Relaxed structures from a DFT study of Se on Pt's site at the top of the slip by 1/6[11-2] on (111) in Pt (Fm-3m)

They can include metastable forms and reference structures, such as a clean host or a free molecule. Learned potentials proposed many of the starting structures, and made any amorphous part.

A guest at one site (Pt119Se), relaxed in r2SCAN with the slip held:
120
Lattice="8.3613 -4.8274 0 0 9.6548 0 -0.1672 1.5126 22.8473" pbc="T T T"
Pt 5.573 -1.609 1.088
Pt 1.394 0.804 1.091
Pt 4.18 0.805 1.089
Pt 6.968 0.805 1.088
Pt 0.001 3.218 1.093
Pt 2.787 3.217 1.093
Pt 5.574 3.218 1.091
Pt 1.394 5.632 1.09
Pt 4.18 5.632 1.09
Pt 6.967 5.632 1.089
Pt 0.001 8.045 1.088
Pt 2.787 8.048 1.086
Pt 4.182 -0.802 3.364
Pt 6.978 -0.809 3.356
Pt 0 1.607 3.362
Pt 2.787 1.607 3.368
Pt 5.574 1.606 3.36
Pt 1.4 4.024 3.367
Pt 4.174 4.024 3.367
Pt 6.957 4.018 3.355
Pt 0.002 6.436 3.36
Pt 2.787 6.446 3.358
Pt 5.572 6.437 3.361
Pt 1.393 8.852 3.365
Pt 6.968 -2.414 5.632
Pt 2.789 0.004 5.645
Pt 5.59 -0.004 5.617
Pt 1.391 2.41 5.639
Pt 4.183 2.408 5.639
Pt 6.968 2.412 5.631
Pt 0.007 4.828 5.634
Pt 2.786 4.829 5.638
Pt 5.566 4.827 5.632
Pt 1.395 7.247 5.633
Pt 4.18 7.247 5.634
Pt -0.016 9.652 5.615
Pt 5.572 -1.603 7.901
Pt 1.395 0.791 7.91
Pt 4.182 0.792 7.915
Pt 6.962 0.807 7.9
Pt -0.003 3.21 7.908
Pt 2.788 3.207 7.908
Pt 5.578 3.209 7.906
Pt 1.389 5.646 7.898
Pt 4.183 5.643 7.896
Pt 6.973 5.632 7.895
Pt 0.002 8.053 7.897
Pt 2.787 8.06 7.911
Pt 4.159 -0.887 10.21
Pt 6.936 -0.849 10.204
Pt 0.056 1.534 10.205
Pt 5.523 1.529 10.213
Pt 7.002 3.982 10.2
Pt 1.325 4.068 10.208
Pt 4.257 4.06 10.202
Pt -0.053 6.389 10.208
Pt 2.79 6.407 10.202
Pt 5.63 6.392 10.197
Pt 1.399 8.768 10.205
Se 2.783 2.053 10.303
Pt 5.422 -1.694 12.545
Pt 8.205 -1.725 12.542
Pt 4.056 0.688 12.536
Pt 2.623 7.989 12.537
Pt 1.182 0.673 12.572
Pt 6.836 0.71 12.55
Pt 2.616 3.092 12.581
Pt 5.399 3.121 12.551
Pt 8.181 3.127 12.551
Pt 6.768 5.537 12.551
Pt 1.239 5.555 12.561
Pt 3.996 5.561 12.553
Pt 6.802 -0.899 14.849
Pt 8.191 -3.312 14.859
Pt 4.013 -0.904 14.853
Pt 2.624 1.498 14.857
Pt 5.409 1.517 14.851
Pt 8.193 1.513 14.856
Pt 1.226 3.926 14.854
Pt 4.013 3.931 14.855
Pt 6.8 3.932 14.852
Pt 2.62 6.342 14.85
Pt 5.405 6.344 14.853
Pt 1.227 8.745 14.859
Pt 6.8 -2.507 17.121
Pt 2.621 -0.097 17.121
Pt 5.405 -0.096 17.119
Pt 8.187 -0.095 17.126
Pt 1.227 2.32 17.122
Pt 4.014 2.319 17.12
Pt 6.8 2.319 17.12
Pt 2.619 4.727 17.122
Pt 5.412 4.733 17.123
Pt 8.198 4.731 17.122
Pt 1.227 7.139 17.121
Pt 4.013 7.14 17.119
Pt 5.407 -1.707 19.388
Pt 8.194 -1.704 19.393
Pt 1.229 0.709 19.39
Pt 4.011 0.709 19.39
Pt 6.794 0.709 19.394
Pt 2.62 3.122 19.394
Pt 5.407 3.123 19.391
Pt 8.195 3.12 19.388
Pt 1.226 5.534 19.392
Pt 4.015 5.535 19.39
Pt 6.806 5.536 19.392
Pt 2.621 7.947 19.387
Pt 8.195 -3.316 21.663
Pt 4.014 -0.902 21.66
Pt 6.801 -0.902 21.664
Pt 2.619 1.512 21.664
Pt 5.406 1.513 21.663
Pt 8.194 1.512 21.664
Pt 1.226 3.929 21.668
Pt 4.013 3.929 21.665
Pt 6.8 3.925 21.662
Pt 2.621 6.341 21.665
Pt 5.408 6.34 21.663
Pt 1.226 8.752 21.66

A guest at one site (Pt119Se), relaxed in r2SCAN with the slip held:
120
Lattice="8.3613 -4.8274 0 0 9.6548 0 -0.1672 1.5126 22.8473" pbc="T T T"
Pt 5.591 -1.618 1.074
Pt 1.393 0.802 1.088
Pt 4.184 0.8 1.08
Pt 6.966 0.803 1.089
Pt 0.006 3.218 1.094
Pt 2.783 3.225 1.088
Pt 5.561 3.215 1.084
Pt 1.39 5.644 1.086
Pt 4.179 5.637 1.089
Pt 6.968 5.627 1.094
Pt -0.009 8.045 1.092
Pt 2.793 8.048 1.083
Pt 4.193 -0.809 3.344
Pt 2.792 1.621 3.344
Pt 6.972 -0.815 3.364
Pt 0.004 1.602 3.375
Pt 5.573 1.611 3.361
Pt 1.394 4.027 3.368
Pt 4.182 4.036 3.365
Pt 6.96 4.021 3.367
Pt -0.007 6.428 3.369
Pt 2.781 6.442 3.363
Pt 5.58 6.439 3.365
Pt 1.382 8.842 3.353
Pt 2.824 -0.021 5.564
Pt 5.583 -0.003 5.627
Pt 1.396 2.432 5.647
Pt 4.189 2.435 5.633
Pt 6.96 2.416 5.642
Pt -0.012 4.821 5.65
Pt 2.779 4.838 5.639
Pt 5.574 4.84 5.649
Pt 1.376 7.232 5.646
Pt 4.179 7.235 5.634
Pt 6.972 -2.422 5.659
Pt -0.013 9.643 5.665
Se 1.665 0.745 7.601
Pt 5.55 -1.608 7.909
Pt 4.182 0.828 7.923
Pt 6.928 0.804 7.91
Pt -0.033 3.222 7.935
Pt 2.772 3.244 7.93
Pt 5.564 3.237 7.917
Pt 1.366 5.623 7.92
Pt 4.151 5.647 7.911
Pt 6.949 5.641 7.933
Pt -0.036 8.031 7.933
Pt 2.747 8.032 7.928
Pt 4.155 -0.795 10.217
Pt 6.956 -0.807 10.22
Pt -0.007 1.607 10.208
Pt 2.812 1.624 10.248
Pt 5.592 1.624 10.222
Pt 1.385 3.987 10.221
Pt 4.193 4.032 10.218
Pt 6.993 4.046 10.213
Pt 0 6.423 10.217
Pt 2.778 6.421 10.226
Pt 5.566 6.447 10.213
Pt 1.383 8.837 10.235
Pt 1.223 0.712 12.54
Pt 5.418 -1.715 12.552
Pt 8.197 -1.69 12.563
Pt 4.016 0.695 12.567
Pt 6.799 0.711 12.556
Pt 2.61 3.127 12.568
Pt 5.397 3.112 12.553
Pt 8.188 3.126 12.56
Pt 4.014 5.528 12.558
Pt 6.796 5.529 12.557
Pt 1.227 5.552 12.554
Pt 2.636 7.947 12.568
Pt 8.198 -3.316 14.848
Pt 1.225 8.757 14.849
Pt 4.019 -0.905 14.859
Pt 6.804 -0.902 14.853
Pt 2.615 1.511 14.852
Pt 5.403 1.511 14.854
Pt 8.192 1.516 14.854
Pt 1.226 3.934 14.859
Pt 4.011 3.925 14.855
Pt 6.796 3.924 14.856
Pt 2.622 6.342 14.856
Pt 5.412 6.337 14.853
Pt 6.803 -2.512 17.119
Pt 2.619 -0.097 17.117
Pt 5.408 -0.098 17.118
Pt 8.195 -0.095 17.12
Pt 1.226 2.317 17.12
Pt 4.012 2.316 17.119
Pt 6.799 2.317 17.119
Pt 2.619 4.733 17.12
Pt 5.407 4.73 17.12
Pt 8.194 4.731 17.118
Pt 1.226 7.147 17.12
Pt 4.015 7.144 17.12
Pt 5.405 -1.706 19.388
Pt 8.195 -1.707 19.387
Pt 1.227 0.707 19.387
Pt 4.015 0.708 19.386
Pt 6.801 0.708 19.386
Pt 2.623 3.122 19.387
Pt 5.408 3.122 19.388
Pt 8.193 3.122 19.389
Pt 1.226 5.535 19.391
Pt 4.012 5.537 19.388
Pt 6.8 5.536 19.39
Pt 2.618 7.949 19.388
Pt 8.193 -3.315 21.663
Pt 4.015 -0.901 21.658
Pt 6.808 -0.906 21.655
Pt 2.62 1.512 21.657
Pt 5.41 1.511 21.658
Pt 8.194 1.513 21.664
Pt 1.227 3.924 21.662
Pt 4.01 3.926 21.658
Pt 6.799 3.928 21.663
Pt 2.618 6.342 21.664
Pt 5.405 6.341 21.663
Pt 1.224 8.758 21.66

A guest at one site (Pt119Se), relaxed in r2SCAN with the slip held:
120
Lattice="8.3613 -4.8274 0 0 9.6548 0 -0.1672 1.5126 22.8473" pbc="T T T"
Pt 5.575 -1.614 1.085
Pt 1.393 0.809 1.093
Pt 4.198 0.796 1.068
Pt 6.974 0.802 1.084
Pt -0.001 3.216 1.09
Pt 2.789 3.216 1.09
Pt 5.573 3.213 1.084
Pt 4.175 5.63 1.084
Pt 6.95 5.623 1.068
Pt 1.394 5.651 1.064
Pt -0.002 8.052 1.082
Pt 2.789 8.053 1.082
Pt 1.394 4.021 3.343
Pt 4.178 -0.803 3.357
Pt 6.977 -0.814 3.361
Pt 0.012 1.616 3.364
Pt 2.776 1.615 3.363
Pt 5.567 1.604 3.355
Pt 4.172 4.013 3.361
Pt 6.97 4.024 3.356
Pt 0.001 6.436 3.351
Pt 2.786 6.437 3.351
Pt 5.581 6.431 3.355
Pt 1.393 8.868 3.358
Pt 6.967 -2.439 5.62
Pt 2.791 -0.016 5.614
Pt 5.576 -0.018 5.629
Pt 4.18 2.388 5.621
Pt 6.966 2.393 5.628
Pt 0 4.828 5.623
Pt 2.786 4.827 5.623
Pt 5.572 4.808 5.628
Pt 1.394 7.242 5.622
Pt 4.182 7.219 5.628
Pt -0.005 9.639 5.613
Se 1.398 2.575 6.078
Pt 5.56 -1.617 7.903
Pt 1.396 0.774 7.899
Pt 4.177 0.794 7.898
Pt 6.952 0.809 7.911
Pt 5.588 3.209 7.904
Pt 1.393 5.65 7.914
Pt 4.194 5.636 7.909
Pt 6.972 5.621 7.894
Pt -0.001 8.037 7.898
Pt 2.789 8.037 7.899
Pt -0.047 3.25 7.963
Pt 2.834 3.247 7.968
Pt 4.166 -0.806 10.21
Pt 6.939 -0.801 10.226
Pt 0.008 1.606 10.217
Pt 2.786 1.608 10.223
Pt 5.564 1.613 10.215
Pt 1.394 4.028 10.24
Pt 4.213 4.041 10.224
Pt 6.981 4.023 10.206
Pt -0.008 6.427 10.216
Pt 2.788 6.432 10.215
Pt 5.586 6.442 10.21
Pt 1.389 8.834 10.208
Pt 1.228 0.704 12.545
Pt 6.797 5.536 12.546
Pt 5.405 -1.707 12.553
Pt 8.191 -1.705 12.551
Pt 4.018 0.705 12.55
Pt 6.802 0.719 12.56
Pt 2.62 3.117 12.557
Pt 5.408 3.122 12.557
Pt 8.194 3.125 12.551
Pt 1.224 5.538 12.559
Pt 4.009 5.535 12.558
Pt 2.625 7.945 12.554
Pt 8.195 -3.315 14.843
Pt 4.017 -0.902 14.849
Pt 6.804 -0.901 14.85
Pt 2.619 1.511 14.846
Pt 6.798 3.927 14.847
Pt 5.408 6.338 14.849
Pt 1.227 8.755 14.846
Pt 5.405 1.511 14.853
Pt 8.196 1.516 14.853
Pt 1.225 3.928 14.851
Pt 4.009 3.925 14.853
Pt 2.618 6.341 14.854
Pt 6.802 -2.511 17.112
Pt 2.621 -0.096 17.11
Pt 5.408 -0.098 17.114
Pt 8.194 -0.095 17.119
Pt 1.226 2.317 17.115
Pt 4.012 2.316 17.114
Pt 6.799 2.317 17.114
Pt 2.619 4.732 17.119
Pt 5.406 4.73 17.113
Pt 8.194 4.732 17.109
Pt 1.226 7.147 17.115
Pt 4.015 7.143 17.115
Pt 5.409 -1.705 19.381
Pt 8.195 -1.706 19.384
Pt 1.226 0.707 19.381
Pt 4.011 0.708 19.38
Pt 6.799 0.708 19.386
Pt 2.619 3.122 19.385
Pt 5.405 3.123 19.382
Pt 8.193 3.121 19.38
Pt 1.226 5.534 19.386
Pt 4.015 5.536 19.386
Pt 6.803 5.536 19.379
Pt 2.621 7.948 19.38
Pt 5.413 1.509 21.649
Pt 5.401 6.336 21.649
Pt 1.226 8.762 21.646
Pt 8.193 -3.312 21.656
Pt 4.013 -0.901 21.653
Pt 6.802 -0.903 21.657
Pt 2.62 1.515 21.657
Pt 8.197 1.512 21.656
Pt 1.226 3.925 21.664
Pt 4.012 3.925 21.657
Pt 6.801 3.927 21.653
Pt 2.617 6.339 21.656

A guest at one site (Pt119Se), relaxed in r2SCAN with the slip held:
120
Lattice="8.3613 -4.8274 0 0 9.6548 0 -0.1672 1.5126 22.8473" pbc="T T T"
Pt 1.357 0.785 1.045
Pt 4.217 0.785 1.047
Pt 5.588 -1.612 1.09
Pt 6.977 0.815 1.097
Pt 0.007 3.23 1.104
Pt 2.787 3.238 1.111
Pt 5.567 3.23 1.104
Pt 8.348 3.216 1.089
Pt 1.393 5.634 1.102
Pt 4.182 5.634 1.102
Pt 6.959 5.642 1.097
Pt 2.787 8.022 1.085
Se 2.783 1.361 3.003
Pt 4.188 -0.802 3.386
Pt 6.97 -0.776 3.377
Pt -0.004 1.647 3.388
Pt 5.579 1.646 3.387
Pt 1.393 4.045 3.391
Pt 4.181 4.043 3.391
Pt 6.966 4.052 3.377
Pt 2.788 6.439 3.388
Pt 0.001 6.47 3.378
Pt 5.574 6.469 3.378
Pt 1.388 8.853 3.386
Pt 5.569 0.012 5.649
Pt 1.405 2.407 5.644
Pt 4.169 2.407 5.642
Pt 0.004 4.827 5.649
Pt 2.787 4.807 5.649
Pt 5.57 4.827 5.649
Pt 0.005 9.667 5.65
Pt 6.974 -2.405 5.654
Pt 2.787 -0.002 5.679
Pt 6.961 2.422 5.653
Pt 1.394 7.238 5.66
Pt 4.181 7.239 5.66
Pt 5.568 -1.605 7.918
Pt 1.39 0.807 7.918
Pt 4.184 0.808 7.917
Pt 6.97 0.811 7.916
Pt -0.015 3.226 7.933
Pt 2.788 3.211 7.91
Pt 5.589 3.227 7.931
Pt 1.394 5.623 7.919
Pt 4.181 5.624 7.919
Pt 6.966 5.639 7.916
Pt 0.006 8.049 7.917
Pt 2.787 8.026 7.94
Pt 4.176 -0.804 10.22
Pt 6.959 -0.799 10.222
Pt 0 1.611 10.216
Pt 2.785 1.612 10.214
Pt 5.573 1.612 10.215
Pt 1.39 4.021 10.217
Pt 4.184 4.021 10.215
Pt 6.975 4.024 10.221
Pt 0.002 6.436 10.217
Pt 2.79 6.428 10.225
Pt 5.576 6.436 10.217
Pt 1.396 8.849 10.22
Pt 5.41 -1.707 12.553
Pt 8.198 -1.708 12.552
Pt 1.228 0.709 12.55
Pt 4.016 0.707 12.551
Pt 6.801 0.706 12.551
Pt 2.621 3.122 12.552
Pt 5.404 3.121 12.552
Pt 8.191 3.124 12.552
Pt 1.225 5.537 12.553
Pt 4.01 5.537 12.553
Pt 6.799 5.535 12.551
Pt 2.619 7.95 12.557
Pt 8.193 -3.316 14.848
Pt 4.015 -0.901 14.849
Pt 6.802 -0.901 14.848
Pt 2.621 1.51 14.846
Pt 5.409 1.512 14.847
Pt 8.194 1.515 14.847
Pt 1.227 3.926 14.846
Pt 4.013 3.926 14.846
Pt 6.799 3.927 14.848
Pt 5.406 6.341 14.848
Pt 1.225 8.755 14.849
Pt 2.619 6.341 14.852
Pt 6.798 -2.512 17.114
Pt 2.62 -0.092 17.112
Pt 5.41 -0.097 17.113
Pt 8.202 -0.099 17.108
Pt 1.225 2.317 17.11
Pt 4.015 2.317 17.11
Pt 6.803 2.316 17.113
Pt 2.62 4.731 17.112
Pt 5.4 4.728 17.108
Pt 8.191 4.731 17.113
Pt 1.228 7.147 17.116
Pt 4.012 7.147 17.117
Pt 5.408 -1.705 19.386
Pt 8.192 -1.711 19.382
Pt 1.218 0.71 19.379
Pt 4.022 0.709 19.379
Pt 6.815 0.701 19.374
Pt 2.62 3.123 19.377
Pt 5.409 3.116 19.381
Pt 8.193 3.122 19.386
Pt 1.23 5.54 19.385
Pt 4.009 5.539 19.385
Pt 6.786 5.528 19.374
Pt 2.62 7.962 19.38
Pt 2.62 1.502 21.635
Pt 8.183 -3.32 21.651
Pt 4.018 -0.904 21.659
Pt 6.81 -0.9 21.66
Pt 5.417 1.507 21.651
Pt 8.194 1.515 21.662
Pt 1.229 3.933 21.652
Pt 4.01 3.932 21.653
Pt 6.791 3.928 21.659
Pt 2.62 6.348 21.661
Pt 5.407 6.342 21.663
Pt 1.221 8.75 21.659

A guest at one site (Pt119Se), relaxed in r2SCAN with the slip held:
120
Lattice="8.3613 -4.8274 0 0 9.6548 0 -0.1672 1.5126 22.8473" pbc="T T T"
Se 1.601 0.911 0.725
Pt 5.553 -1.622 1.104
Pt 8.327 -1.617 1.115
Pt 4.177 0.8 1.108
Pt 6.936 0.794 1.103
Pt 2.778 3.222 1.111
Pt 5.57 3.219 1.11
Pt 8.345 3.205 1.114
Pt 1.37 5.62 1.104
Pt 4.157 5.616 1.102
Pt 6.953 5.625 1.114
Pt 2.761 8.02 1.112
Pt 4.168 -0.806 3.377
Pt 6.965 -0.81 3.383
Pt 0.01 1.603 3.371
Pt 2.788 1.609 3.407
Pt 5.573 1.612 3.386
Pt 1.386 4.013 3.379
Pt 4.182 4.024 3.386
Pt 6.984 4.032 3.374
Pt -0.002 6.44 3.378
Pt 2.781 6.436 3.383
Pt 5.579 6.435 3.376
Pt 1.393 8.86 3.37
Pt 2.786 -0.005 5.647
Pt 5.567 0.005 5.649
Pt 1.39 2.414 5.65
Pt 5.582 4.833 5.649
Pt 4.177 7.236 5.649
Pt 0.006 9.657 5.639
Pt 6.953 -2.404 5.664
Pt 4.198 2.425 5.672
Pt 6.974 2.418 5.65
Pt -0.007 4.825 5.65
Pt 2.787 4.82 5.652
Pt 1.394 7.223 5.663
Pt 5.565 -1.606 7.921
Pt 1.394 0.805 7.913
Pt 4.179 0.806 7.919
Pt 6.966 0.805 7.919
Pt -0.002 3.216 7.917
Pt 2.789 3.216 7.92
Pt 5.583 3.223 7.924
Pt 1.392 5.624 7.922
Pt 4.181 5.63 7.919
Pt 6.972 5.635 7.915
Pt 0.004 8.047 7.914
Pt 2.784 8.044 7.916
Pt 4.184 -0.807 10.212
Pt 6.969 -0.806 10.215
Pt 0 1.609 10.214
Pt 2.788 1.61 10.214
Pt 5.574 1.607 10.216
Pt 1.394 4.027 10.212
Pt 4.18 4.023 10.217
Pt 6.965 4.02 10.212
Pt -0.001 6.438 10.215
Pt 2.785 6.439 10.215
Pt 5.575 6.433 10.215
Pt 1.393 8.853 10.211
Pt 5.407 -1.706 12.549
Pt 8.195 -1.707 12.545
Pt 1.225 0.706 12.546
Pt 4.016 0.706 12.547
Pt 2.619 3.12 12.545
Pt 8.193 3.124 12.547
Pt 6.797 5.534 12.549
Pt 2.622 7.951 12.546
Pt 6.803 0.71 12.55
Pt 5.406 3.121 12.55
Pt 1.227 5.537 12.551
Pt 4.011 5.536 12.551
Pt 8.193 -3.316 14.844
Pt 4.017 -0.902 14.844
Pt 6.809 -0.907 14.84
Pt 2.62 1.512 14.841
Pt 5.409 1.51 14.845
Pt 8.194 1.516 14.847
Pt 1.226 3.927 14.842
Pt 4.007 3.923 14.842
Pt 6.798 3.926 14.847
Pt 2.618 6.344 14.846
Pt 5.406 6.338 14.847
Pt 1.226 8.762 14.839
Pt 6.798 -2.518 17.114
Pt 2.626 -0.094 17.109
Pt 5.421 -0.107 17.102
Pt 8.199 -0.093 17.111
Pt 1.226 2.317 17.104
Pt 4.017 2.31 17.105
Pt 6.8 2.315 17.114
Pt 2.616 4.738 17.106
Pt 5.396 4.724 17.107
Pt 8.188 4.732 17.113
Pt 4.013 7.146 17.113
Pt 1.224 7.162 17.102
Pt 5.406 -1.707 19.387
Pt 8.19 -1.711 19.379
Pt 1.219 0.708 19.377
Pt 4.022 0.702 19.374
Pt 6.802 0.699 19.385
Pt 2.628 3.129 19.359
Pt 5.411 3.119 19.384
Pt 8.192 3.119 19.386
Pt 1.226 5.546 19.375
Pt 4.015 5.542 19.383
Pt 6.795 5.53 19.385
Pt 2.614 7.956 19.382
Pt 2.655 1.492 21.615
Pt 1.225 3.968 21.62
Pt 8.176 -3.326 21.682
Pt 4.01 -0.914 21.667
Pt 6.795 -0.912 21.678
Pt 5.415 1.502 21.66
Pt 8.18 1.516 21.669
Pt 4.031 3.938 21.655
Pt 6.799 3.924 21.671
Pt 5.406 6.339 21.671
Pt 2.617 6.354 21.659
Pt 1.214 8.751 21.675

A guest at one site (Pt119Se), relaxed in r2SCAN with the slip held:
120
Lattice="8.3613 -4.8274 0 0 9.6548 0 -0.1672 1.5126 22.8473" pbc="T T T"
Pt 5.573 -1.608 1.093
Pt 1.394 0.805 1.094
Pt 4.181 0.806 1.094
Pt 6.969 0.806 1.09
Pt 0 3.218 1.096
Pt 2.788 3.216 1.099
Pt 5.574 3.218 1.096
Pt 1.394 5.63 1.095
Pt 4.18 5.63 1.096
Pt 6.966 5.633 1.092
Pt 0.001 8.047 1.093
Pt 2.787 8.044 1.096
Pt 4.182 -0.804 3.366
Pt 6.978 -0.808 3.359
Pt 0.005 1.606 3.367
Pt 2.788 1.609 3.375
Pt 5.569 1.605 3.367
Pt 1.398 4.023 3.372
Pt 4.177 4.022 3.374
Pt 6.957 4.02 3.36
Pt -0.002 6.437 3.364
Pt 2.787 6.445 3.362
Pt 5.576 6.437 3.365
Pt 1.391 8.853 3.365
Pt 6.979 -2.417 5.634
Pt 2.788 -0.002 5.642
Pt 5.586 -0.01 5.618
Pt 6.956 2.411 5.633
Pt 0.005 4.831 5.637
Pt 2.787 4.842 5.63
Pt 5.569 4.828 5.64
Pt 1.39 7.245 5.636
Pt 4.185 7.242 5.638
Pt -0.012 9.647 5.62
Pt 1.402 2.417 5.651
Pt 4.172 2.414 5.654
Pt 5.578 -1.603 7.893
Pt 1.395 0.81 7.905
Pt 4.179 0.813 7.909
Pt 6.968 0.808 7.895
Pt 0.017 3.219 7.906
Pt 2.789 3.199 7.945
Pt 5.556 3.217 7.912
Pt 1.402 5.625 7.903
Pt 4.176 5.623 7.908
Pt 6.963 5.635 7.898
Pt -0.009 8.048 7.89
Pt 2.79 8.052 7.907
Pt 7.006 -0.762 10.194
Pt 4.24 -0.747 10.194
Pt -0.063 1.652 10.189
Pt 5.652 1.662 10.191
Pt 1.418 4.038 10.199
Pt 4.178 4.036 10.207
Pt 6.942 4.06 10.197
Pt 0.053 6.472 10.195
Pt 2.805 6.458 10.204
Pt 5.543 6.496 10.202
Pt 1.342 8.848 10.192
Se 2.689 1.233 10.589
Pt 8.212 -1.707 12.538
Pt 6.802 0.688 12.546
Pt 5.39 3.11 12.535
Pt 8.168 3.104 12.548
Pt 2.628 3.194 12.541
Pt 6.796 5.518 12.545
Pt 1.217 5.553 12.547
Pt 4.021 5.555 12.549
Pt 5.426 -1.73 12.559
Pt 1.204 0.71 12.591
Pt 4.044 0.695 12.608
Pt 2.614 7.943 12.563
Pt 6.803 3.926 14.849
Pt 8.188 -3.307 14.856
Pt 4.015 -0.912 14.875
Pt 6.798 -0.897 14.854
Pt 2.618 1.522 14.877
Pt 5.413 1.517 14.862
Pt 8.195 1.515 14.855
Pt 1.22 3.929 14.858
Pt 4.017 3.922 14.853
Pt 2.621 6.334 14.861
Pt 5.408 6.334 14.858
Pt 1.225 8.751 14.864
Pt 6.795 -2.505 17.126
Pt 2.62 -0.101 17.135
Pt 5.404 -0.094 17.129
Pt 8.189 -0.092 17.124
Pt 1.221 2.32 17.129
Pt 4.015 2.317 17.13
Pt 6.807 2.324 17.125
Pt 2.62 4.725 17.126
Pt 5.411 4.73 17.123
Pt 8.198 4.735 17.123
Pt 1.229 7.14 17.131
Pt 4.014 7.135 17.136
Pt 5.404 -1.705 19.398
Pt 8.192 -1.705 19.395
Pt 1.227 0.71 19.398
Pt 4.012 0.709 19.4
Pt 6.801 0.711 19.392
Pt 2.619 3.12 19.399
Pt 5.409 3.122 19.393
Pt 8.198 3.124 19.395
Pt 1.227 5.532 19.399
Pt 4.013 5.53 19.399
Pt 6.801 5.537 19.392
Pt 2.62 7.947 19.401
Pt 8.192 -3.314 21.667
Pt 4.014 -0.901 21.669
Pt 6.801 -0.9 21.666
Pt 2.62 1.51 21.673
Pt 5.41 1.513 21.666
Pt 8.195 1.513 21.667
Pt 1.226 3.926 21.672
Pt 4.015 3.925 21.671
Pt 6.801 3.927 21.665
Pt 2.62 6.339 21.673
Pt 5.406 6.339 21.668
Pt 1.226 8.754 21.669

A guest at one site (Pt119Se), relaxed in r2SCAN with the slip held:
120
Lattice="8.3613 -4.8274 0 0 9.6548 0 -0.1672 1.5126 22.8473" pbc="T T T"
Pt 5.59 -1.618 1.078
Pt 1.393 0.802 1.088
Pt 4.185 0.798 1.083
Pt 6.967 0.804 1.089
Pt 0.007 3.221 1.092
Pt 2.782 3.225 1.087
Pt 5.561 3.213 1.083
Pt 1.392 5.647 1.083
Pt 4.179 5.636 1.089
Pt 6.966 5.626 1.092
Pt -0.008 8.046 1.091
Pt 2.793 8.049 1.087
Pt 2.794 1.617 3.344
Pt 4.19 -0.808 3.354
Pt 6.972 -0.814 3.365
Pt -0.001 1.601 3.368
Pt 5.577 1.609 3.362
Pt 1.395 4.029 3.363
Pt 4.182 4.033 3.363
Pt 6.959 4.02 3.363
Pt -0.003 6.432 3.368
Pt 2.781 6.444 3.364
Pt 5.575 6.439 3.367
Pt 1.384 8.846 3.36
Pt 2.818 -0.018 5.588
Pt 5.583 -0.009 5.631
Pt 1.391 2.438 5.622
Pt 4.196 2.429 5.631
Pt 6.967 2.416 5.642
Pt -0.012 4.826 5.645
Pt 2.78 4.838 5.635
Pt 5.576 4.832 5.646
Pt 4.176 7.231 5.641
Pt 6.967 -2.426 5.657
Pt 1.379 7.241 5.652
Pt -0.013 9.646 5.666
Se 1.672 0.879 7.607
Pt 5.546 -1.623 7.913
Pt 4.186 0.804 7.927
Pt 6.928 0.796 7.909
Pt -0.045 3.218 7.933
Pt 2.77 3.23 7.928
Pt 5.566 3.223 7.919
Pt 1.363 5.621 7.916
Pt 4.148 5.619 7.91
Pt 6.948 5.627 7.93
Pt -0.028 8.033 7.93
Pt 2.751 8.02 7.931
Pt 4.152 -0.8 10.22
Pt 6.954 -0.809 10.223
Pt -0.009 1.608 10.21
Pt 5.594 1.619 10.224
Pt 1.382 3.993 10.221
Pt 4.194 4.031 10.221
Pt 6.997 4.043 10.211
Pt 0 6.427 10.212
Pt 2.776 6.423 10.224
Pt 5.566 6.442 10.211
Pt 1.385 8.843 10.222
Pt 2.815 1.625 10.256
Pt 1.221 0.707 12.539
Pt 5.418 -1.712 12.552
Pt 8.199 -1.694 12.565
Pt 4.016 0.697 12.569
Pt 6.802 0.709 12.558
Pt 2.611 3.128 12.57
Pt 5.398 3.115 12.553
Pt 8.187 3.122 12.558
Pt 4.014 5.533 12.558
Pt 6.794 5.529 12.556
Pt 1.229 5.55 12.553
Pt 2.633 7.95 12.566
Pt 8.197 -3.317 14.848
Pt 1.225 8.757 14.848
Pt 4.02 -0.905 14.859
Pt 6.804 -0.903 14.854
Pt 2.614 1.511 14.853
Pt 5.403 1.511 14.856
Pt 8.192 1.516 14.854
Pt 1.226 3.934 14.86
Pt 4.011 3.925 14.855
Pt 6.795 3.923 14.855
Pt 2.621 6.343 14.855
Pt 5.411 6.337 14.853
Pt 6.803 -2.512 17.119
Pt 2.62 -0.097 17.117
Pt 5.408 -0.099 17.119
Pt 8.195 -0.094 17.12
Pt 1.226 2.318 17.12
Pt 4.012 2.316 17.121
Pt 6.799 2.317 17.119
Pt 2.619 4.733 17.12
Pt 5.406 4.729 17.12
Pt 8.194 4.731 17.117
Pt 1.226 7.148 17.118
Pt 4.016 7.143 17.12
Pt 5.405 -1.707 19.388
Pt 8.194 -1.706 19.387
Pt 1.227 0.709 19.386
Pt 4.014 0.707 19.388
Pt 6.8 0.708 19.387
Pt 2.623 3.123 19.388
Pt 5.409 3.121 19.389
Pt 8.193 3.122 19.387
Pt 1.226 5.536 19.39
Pt 4.013 5.536 19.388
Pt 6.8 5.536 19.389
Pt 2.619 7.949 19.387
Pt 8.193 -3.315 21.662
Pt 4.015 -0.901 21.66
Pt 6.808 -0.905 21.656
Pt 2.62 1.512 21.659
Pt 5.409 1.511 21.661
Pt 8.195 1.514 21.663
Pt 1.226 3.925 21.661
Pt 4.01 3.925 21.66
Pt 6.8 3.927 21.662
Pt 2.618 6.342 21.662
Pt 5.406 6.34 21.663
Pt 1.225 8.76 21.657
